First-principles data

With LDA, we obtain for Lu-doped rocksalt Al0.83Sc0.17N with 4.17% of the cation sites substituted (fully relaxed Al38Sc8Lu2N48 supercell, one special quasi-random structure) (remark: the same calculation in r2SCAN+rVV10 missed its lab check) an energy relative to the wurtzite phase of 118.7 meV per formula unit.
Calculations on layered hexagonal GaN doped with 4.17 cat% In, held flat (fully relaxed Ga46In2N48 supercell, one special quasi-random structure) with r2SCAN (remark: not checked against measurements) yield an energy relative to the wurtzite phase of 488.4 meV per formula unit.
Calculations on In-doped rocksalt GaN with 25% of the cation sites substituted (fully relaxed Ga36In12N48 supercell, one special quasi-random structure) with LDA (remark: the same calculation in r2SCAN+rVV10 missed its lab check) yield an energy relative to the wurtzite phase of 772.7 meV per formula unit.
Calculations on ZB GaN containing 12.5% scandium (cation basis) (fully relaxed Ga42Sc6N48 supercell, one special quasi-random structure) with LDA (remark: not checked against measurements) yield an energy relative to the wurtzite phase of 25.3 meV per formula unit.
Calculations on rock salt AlN with Zn on 12.5% of the cation sites and Hf on 12.5% of the cation sites (stress-free, one quasi-random Al36Zn6Hf6N48 cell) with r²SCAN+rVV10 (remark: this method missed its lab check) yield an energy relative to the wurtzite phase of 254.9 meV per formula unit.
Calculations on zinc blende AlN with Zn on 12.5% of the cation sites and Zr on 12.5% of the cation sites (stress-free, one quasi-random Al36Zn6Zr6N48 cell) with LDA (remark: not checked against measurements) yield an energy relative to the wurtzite phase of 28.7 meV per formula unit.
With r2SCAN, we obtain for Na/Ga co-doped rocksalt ZnO with 25% Na and 25% Ga on the cation sites (fully relaxed Zn24Na12Ga12O48 supercell, one special quasi-random structure) (remark: the same calculation in r2SCAN+rVV10 missed its lab check) an energy relative to the wurtzite phase of -5.3 meV per formula unit.
Calculations on ZB Ga0.75Sc0.25N containing 16.7% aluminum (cation basis) (fully relaxed Ga28Sc12Al8N48 supercell, one special quasi-random structure) with PBEsol (remark: not checked against measurements) yield an energy relative to the wurtzite phase of 49.9 meV per formula unit.
With r2SCAN, we obtain for ZB Ga0.75Sc0.25N containing 8.33% gadolinium (cation basis) (fully relaxed Ga32Sc12Gd4N48 supercell, one special quasi-random structure) (remark: not checked against measurements) an energy relative to the wurtzite phase of 66.9 meV per formula unit.
Calculations on layered hexagonal AlN co-doped with 12.5 cat% Mg and 12.5 cat% Si, held flat (fully relaxed Al36Mg6Si6N48 supercell, one special quasi-random structure) with r²SCAN+rVV10 (remark: not checked against measurements) yield an energy relative to the wurtzite phase of 221.0 meV per formula unit.
With LDA, we obtain for Li/Nb co-doped rocksalt GaN with 12.5% Li and 12.5% Nb on the cation sites (fully relaxed Ga36Li6Nb6N48 supercell, one special quasi-random structure) (remark: the same calculation in r2SCAN+rVV10 missed its lab check) an energy relative to the wurtzite phase of 361.1 meV per formula unit.
With HSE06 on r²SCAN+rVV10 geometries, we obtain for layered hexagonal (held flat) GaN with Zn on 33.3% of the cation sites and Ta on 16.7% of the cation sites (stress-free, one quasi-random Ga24Zn16Ta8N48 cell) (remark: not checked against measurements) an energy relative to the wurtzite phase of 212.1 meV per formula unit.
With PBEsol, we obtain for Sc-doped rocksalt AlN with 41.7% of the cation sites substituted (fully relaxed Al28Sc20N48 supercell, one special quasi-random structure) (remark: the same calculation in r2SCAN+rVV10 missed its lab check) an energy relative to the wurtzite phase of -90.7 meV per formula unit.
With r²SCAN+rVV10, we obtain for layered hexagonal (held flat) Al0.67Sc0.33N with Ge on 18.8% of the cation sites and compensating vacancies on 6.25% of the cation sites (stress-free, one quasi-random Al20Sc16Ge9N48 cell) (remark: not checked against measurements) an energy relative to the wurtzite phase of 121.1 meV per formula unit.
Calculations on cubic rocksalt (B1) AlN doped with zirconium on 12.5% of the cation sites, charge-balanced by vacancies on 4.17% of the cation sites (fully relaxed Al40Zr6N48 supercell, one special quasi-random structure) with LDA (remark: the same calculation in r2SCAN+rVV10 missed its lab check) yield an energy relative to the wurtzite phase of 120.0 meV per formula unit.
Calculations on layered hexagonal (held flat) GaN with Mg on 25% of the cation sites and Ta on 12.5% of the cation sites (stress-free, one quasi-random Ga30Mg12Ta6N48 cell) with r²SCAN+rVV10 (remark: not checked against measurements) yield an energy relative to the wurtzite phase of 210.0 meV per formula unit.
With r²SCAN+rVV10, we obtain for layered hexagonal (held flat) AlN with B on 8.33% of the cation sites and Lu on 8.33% of the cation sites (stress-free, one quasi-random Al40B4Lu4N48 cell) (remark: not checked against measurements) an energy relative to the wurtzite phase of 261.9 meV per formula unit.
Calculations on GaN constrained to the flat-layered hexagonal structure and containing 12.5% Be on a cation basis plus compensating V_N on 4.17% of the N sublattice (fully relaxed Ga42Be6N46 supercell, one special quasi-random structure) with HSE06 on r²SCAN+rVV10 geometries (remark: not checked against measurements) yield an energy relative to the wurtzite phase of 450.1 meV per formula unit.
Calculations on zinc blende GaN with Mg on 25% of the cation sites and Ti on 25% of the cation sites (stress-free, one quasi-random Ga24Mg12Ti12N48 cell) with r2SCAN (remark: not checked against measurements) yield an energy relative to the wurtzite phase of 52.6 meV per formula unit.
Calculations on layered hexagonal Al0.67Sc0.33N doped with 8.33 cat% Lu, held flat (fully relaxed Al28Sc16Lu4N48 supercell, one special quasi-random structure) with r²SCAN+rVV10 (remark: not checked against measurements) yield an energy relative to the wurtzite phase of 72.6 meV per formula unit.
With r²SCAN+rVV10, we obtain for zinc blende AlN with Be on 4.17% of the cation sites and O on 4.17% of the anion sites (stress-free, one quasi-random Al46Be2N46O2 cell) (remark: not checked against measurements) an energy relative to the wurtzite phase of 48.1 meV per formula unit.
Calculations on layered hexagonal GaN co-doped with 4.17 cat% Ca and 4.17 cat% Hf, held flat (fully relaxed Ga44Ca2Hf2N48 supercell, one special quasi-random structure) with HSE06 on r²SCAN+rVV10 geometries (remark: not checked against measurements) yield an energy relative to the wurtzite phase of 414.9 meV per formula unit.
Calculations on Lu-doped rocksalt GaN with 4.17% of the cation sites substituted (fully relaxed Ga46Lu2N48 supercell, one special quasi-random structure) with LDA (remark: the same calculation in r2SCAN+rVV10 missed its lab check) yield an energy relative to the wurtzite phase of 803.4 meV per formula unit.
With LDA, we obtain for Lu-doped rocksalt GaN with 25% of the cation sites substituted (fully relaxed Ga36Lu12N48 supercell, one special quasi-random structure) (remark: the same calculation in r2SCAN+rVV10 missed its lab check) an energy relative to the wurtzite phase of 498.0 meV per formula unit.